1. monoclinic ZrO2 (space group P21/c), Al on Zr's site next to Ta on Zr's site, charge +1, spin 1/2, about C1 symmetry, nucleus: Zr with 7 O at 2.04 to 2.36 Å, 2.36 Å from the atom with the most spin: PBEsol on HSE06 geometries (remark: a lower, rearranged state exists; the isotropic part lacks core polarization) ⁹¹Zr anisotropic hyperfine coupling constant b (A∥ = a + 2b) 0.44 MHz
2. elementary step HCOOH* ⟶ COOH* + H* on a Ru(0001) surface precovered with 1,5-cyclooctadiene at 1.3 nm⁻², 1.59 nm² cell, cod: 1,5-cyclooctadiene: optB88-vdW//rev-vdW-DF2 (remark: not checked against measurements) reaction energy for separately adsorbed reactants and products -0.89 eV
3. amorphous In-Ga-Zn oxide (In:Ga:Zn = 2:1:1), Zn atom (bonded to 3 O and 1 H; to 4 O without the defect; 1.64 Å from the defect) at an O vacancy holding one H (charge -1; as H on metal; the missing O was bonded to 1 Ga and 2 Zn; nearest metals Zn at 1.6 Å, Ga at 1.6 Å, Zn at 2.6 Å, Zn at 2.7 Å and Zn at 3.4 Å): r²SCAN (remark: not checked against measurements; a learned potential made the glass; it may ionize in a larger cell; metals trap two of the electrons, and in HSE06 such forms are almost never as stable as charge +1; without the cell's charged background, about 0.2 eV higher per unit of positive charge; with the core hole its sign may differ) initial-state contribution to the Zn 1s binding energy shift from the average over Zn atoms in the defect-free film 0.12 eV, initial-state chemical shift of the Zn 1s XPS binding energy from the same atom's defect-free value 0.58 eV
4. zinc-blende ZnSe (space group F-43m), Al on Zn's site next to interstitial H, charge 0, C3v symmetry, local vibrational mode: the 2nd highest of 3, a bend or wag of H across its bond to Al, 2-fold degenerate: HSE06 at r²SCAN's lattice vibrational wavenumber in the harmonic approximation using a cell with 64 sites and a single k point 828 cm^-1
5. hafnium carbide HfC (space group Fm-3m, No. 225), rhodium on the hafnium site (Rh(Hf)), rich limits set by the pure elements or spontaneous vacancies, ignoring other compounds: PBEsol on r²SCAN geometries (remark: not checked against measurements) solution energy of Rh under Hf-rich conditions, relative to bulk Rh 3.69 eV, solution energy of Rh under C-rich conditions, relative to bulk Rh 2.47 eV
6. gaseous VOF, name: fluorooxovanadium: binary-encounter-Bethe (BEB) theory on Hartree-Fock orbitals with an ωB97M-V threshold (remark: not checked against measurements) total ionization cross section at an incident electron energy of 10 eV 0.0248 Å², total ionization cross section at an incident electron energy of 12 eV 0.140 Å², total ionization cross section at an incident electron energy of 15 eV 0.607 Å²
7. SrTiO3 perovskite (2 Er_Ti + 1 O vacancy per 8 f.u.), lowest arrangement found, stress-free, space group P1, pseudocubic axes a ≤ b ≤ c, single domain at 0 K and fixed strain: GGA-PBEsol (remark: the same calculation in r2SCAN+rVV10 missed its lab check; the cell is polar, so this may be a frozen ferroelectric's response; omits the quantum motion that keeps real SrTiO3 non-polar) Tr(ε_static)/3 33.0, static k-value in the a direction 37.7, b-axis static dielectric constant 32.6, zero-frequency relative permittivity for E ∥ c 28.7
8. adsorbate-free cubic-phase TaN(100) with structural distortion, N atom (bonded to 2 C and Zr, and to Ta of the surface; N-C 1.47 Å, N-Zr 2.40 Å, N-surface Ta 2.31 Å; one of 2 alike) of intact adsorbed ZrCp(NMe2)3, coverage 0.65 per nm²: RPBE ΔSCF on r²SCAN+rVV10 geometries (remark: its lab check passed, but had no case like this; the thin slab distorts; the surface is metastable, as it has a lower form; the slab is probably too thin, so it may be 0.4 eV off) binding energy of the N 1s photoemission line (zero at the Fermi level, calibrated using one measured line) 399.05 eV, N 1s core-level shift with respect to the substrate line 0.60 eV
9. ZrC (space group Fm-3m), Cr on Zr's site: optB86b-vdW on r²SCAN geometries (remark: not checked against measurements) Cr impurity formation energy, referenced to bulk Cr and bulk Zr 3.57 eV
10. the aqueous oxidation of the In-P bond of In(OH)2(H2O)-PH2 (a cluster model of InP) by H2O2, 2 further explicit waters, etchant at 1 mol/L, multistep oxidation: ωB97M-V/SMD//B3LYP-D4 (remark: this method missed its lab check; the change with temperature is unreliable; B3LYP-D4 and ωB97M-V disagree, so the saddle may be misplaced; probably too high, as this functional overestimates saddles with a long O-O bond; the metal has fewer neighbors than in many solids, so may react far more easily than its film; the metal may hold too few waters; ωB97M-V's barriers on metals are below measured ones) activation free energy at 80 °C (largest rise from the reactants or any earlier minimum) 121.3 kJ/mol, log10 of the reaction rate per bond in 1/s from the Eyring equation at 80 °C with 1 M etchant -5.1
11. protonolysis channel of the gas-phase PtCl2(CO)2 + CH3C(O)OH reaction leading to Pt(CH3C(O)O)Cl(CO)2 + HCl: transition-state theory with Eckart tunneling on ωB97M-V//ωB97X-D3(BJ) (remark: this method missed its lab check on rates) base-10 logarithm of the limiting high-pressure rate constant k_∞ in cm³ molecule⁻¹ s⁻¹ at 100 °C -19.9, base-10 logarithm of the limiting high-pressure rate constant k_∞ in cm³ molecule⁻¹ s⁻¹ at 200 °C -18.9, base-10 logarithm of the limiting high-pressure rate constant k_∞ in cm³ molecule⁻¹ s⁻¹ at 300 °C -18.3, base-10 logarithm of the limiting high-pressure rate constant k_∞ in cm³ molecule⁻¹ s⁻¹ at 400 °C -17.8
12. reaction Al(CH3)3* → Al(CH3)2* + CH3* on Al/Sc-terminated Al3Sc(111) precovered with 2.5 (MeCp) per nm², 2.03 nm² cell: harmonic transition-state theory on RPBE//rev-vdW-DF2 (remark: the surface itself rearranges; the layer rearranges into a higher form than its reference, and a lower one may exist; may include a further rebuilding of the surface; the reactant is unbound in this method, so this means little) log10 of the rate constant of the forward reaction in s⁻¹ at 200 °C -3.7, log10 of the rate constant of the forward reaction in s⁻¹ at 300 °C -1.2, log10 of the rate constant of the forward reaction in s⁻¹ at 400 °C 0.5